Calculated properties

single Mo adatom on one layer of pseudomorphic Re on Ru(0001); transition-state theory on PBEsol with r2SCAN+rVV10's prefactor (remark: not checked against measurements; the added element's arrangement is assumed); surface-diffusion hop rate per path, lowest-barrier direction, 25 °C: 8800 s⁻¹; surface-diffusion hop rate per path, lowest-barrier direction, 100 °C: 450000 s⁻¹; surface-diffusion hop rate per path, lowest-barrier direction, 250 °C: 4.1e+07 s⁻¹; surface-diffusion hop rate per path, lowest-barrier direction, 400 °C: 5e+08 s⁻¹
a single Ni adatom on graphene; transition-state theory on rev-vdW-DF2 with r2SCAN+rVV10's prefactor (remark: the same calculation in r2SCAN+rVV10 missed its lab check on barriers); surface-diffusion hop rate per path, lowest-barrier direction, 25 °C: 2.2e+09 s⁻¹; surface-diffusion hop rate per path, lowest-barrier direction, 100 °C: 9.9e+09 s⁻¹; surface-diffusion hop rate per path, lowest-barrier direction, 250 °C: 5.5e+10 s⁻¹; surface-diffusion hop rate per path, lowest-barrier direction, 400 °C: 1.4e+11 s⁻¹
isolated Cu adatom on W(110) whose top layer contains Ru at a fraction of 1/4; transition-state theory on RPBE with r2SCAN+rVV10's prefactor (remark: not checked against measurements; the added element's arrangement is assumed); surface-diffusion hop rate per path, lowest-barrier direction, 25 °C: 5.4e+07 s⁻¹; surface-diffusion hop rate per path, lowest-barrier direction, 100 °C: 4.2e+08 s⁻¹; surface-diffusion hop rate per path, lowest-barrier direction, 250 °C: 4.3e+09 s⁻¹; surface-diffusion hop rate per path, lowest-barrier direction, 400 °C: 1.6e+10 s⁻¹
Mg/Co(0001) (single adatom); transition-state theory on r2SCAN+rVV10 with RPBE's prefactor (remark: this method missed its lab check on barriers; only a scale, as the barrier is under 3 kT); surface-diffusion hop rate per path, lowest-barrier direction, 25 °C: 2e+11 s⁻¹; surface-diffusion hop rate per path, lowest-barrier direction, 100 °C: 3.2e+11 s⁻¹; surface-diffusion hop rate per path, lowest-barrier direction, 250 °C: 5.2e+11 s⁻¹; surface-diffusion hop rate per path, lowest-barrier direction, 400 °C: 6.9e+11 s⁻¹
single Mo adatom on one layer of pseudomorphic Nb on Ta(110); transition-state theory on RPBE with r2SCAN+rVV10's prefactor (remark: not checked against measurements; the added element's arrangement is assumed); surface-diffusion hop rate per path, lowest-barrier direction, 25 °C: 270000 s⁻¹; surface-diffusion hop rate per path, lowest-barrier direction, 100 °C: 6.4e+06 s⁻¹; surface-diffusion hop rate per path, lowest-barrier direction, 250 °C: 2.4e+08 s⁻¹; surface-diffusion hop rate per path, lowest-barrier direction, 400 °C: 1.8e+09 s⁻¹
Ru/Au(111) (single adatom); transition-state theory on PBEsol with r2SCAN+rVV10's prefactor (remark: the same calculation in r2SCAN+rVV10 missed its lab check on barriers; only a scale, as the barrier is under 3 kT); surface-diffusion hop rate per path, lowest-barrier direction, 250 °C: 2.7e+11 s⁻¹; surface-diffusion hop rate per path, lowest-barrier direction, 400 °C: 4.4e+11 s⁻¹
single Fe adatom on one-layer MoS₂; transition-state theory on rev-vdW-DF2 with r2SCAN+rVV10's prefactor (remark: the same calculation in r2SCAN+rVV10 missed its lab check on barriers); surface-diffusion hop rate per path, lowest-barrier direction, 25 °C: 0.66 s⁻¹; surface-diffusion hop rate per path, lowest-barrier direction, 100 °C: 270 s⁻¹; surface-diffusion hop rate per path, lowest-barrier direction, 250 °C: 260000 s⁻¹; surface-diffusion hop rate per path, lowest-barrier direction, 400 °C: 1.2e+07 s⁻¹
isolated Ru adatom on Rh(111) under 1.5% biaxial tensile strain; transition-state theory on PBEsol (remark: not checked against measurements; functionals disagree on its spin); surface-diffusion hop rate per path, lowest-barrier direction, 25 °C: 7.1e+06 s⁻¹; surface-diffusion hop rate per path, lowest-barrier direction, 100 °C: 1e+08 s⁻¹; surface-diffusion hop rate per path, lowest-barrier direction, 250 °C: 2.2e+09 s⁻¹; surface-diffusion hop rate per path, lowest-barrier direction, 400 °C: 1.2e+10 s⁻¹
Pd/Mo(110) (single adatom); transition-state theory on PBEsol with r2SCAN+rVV10's prefactor (remark: the same calculation in r2SCAN+rVV10 missed its lab check on barriers); surface-diffusion hop rate per path, lowest-barrier direction, 25 °C: 26000 s⁻¹; surface-diffusion hop rate per path, lowest-barrier direction, 100 °C: 930000 s⁻¹; surface-diffusion hop rate per path, lowest-barrier direction, 250 °C: 5.5e+07 s⁻¹; surface-diffusion hop rate per path, lowest-barrier direction, 400 °C: 5.2e+08 s⁻¹
a single Mo adatom on two layers of pseudomorphic Co on Cu(111); transition-state theory on PBEsol (remark: not checked against measurements; the added element's arrangement is assumed); surface-diffusion hop rate per path, lowest-barrier direction, 25 °C: 260000 s⁻¹; surface-diffusion hop rate per path, lowest-barrier direction, 100 °C: 7.2e+06 s⁻¹; surface-diffusion hop rate per path, lowest-barrier direction, 250 °C: 3.1e+08 s⁻¹; surface-diffusion hop rate per path, lowest-barrier direction, 400 °C: 2.5e+09 s⁻¹
individual Zn adatom on the (0001) face of zinc; transition-state theory on RPBE with r2SCAN+rVV10's prefactor (remark: the same calculation in r2SCAN+rVV10 missed its lab check on barriers; only a scale, as the barrier is under 3 kT); surface-diffusion hop rate per path, lowest-barrier direction, 25 °C: 3.1e+11 s⁻¹; surface-diffusion hop rate per path, lowest-barrier direction, 100 °C: 3.6e+11 s⁻¹; surface-diffusion hop rate per path, lowest-barrier direction, 250 °C: 4.2e+11 s⁻¹; surface-diffusion hop rate per path, lowest-barrier direction, 400 °C: 4.6e+11 s⁻¹
isolated Ag atom adsorbed on the clean α-Al₂O₃(0001) surface; transition-state theory on r2SCAN+rVV10 (remark: this method missed its lab check on barriers; the prefactor is assumed, and may be tenfold off; only a scale, as the barrier is under 3 kT); surface-diffusion hop rate per path, lowest-barrier direction, 250 °C: 5.6e+11 s⁻¹; surface-diffusion hop rate per path, lowest-barrier direction, 400 °C: 1.4e+12 s⁻¹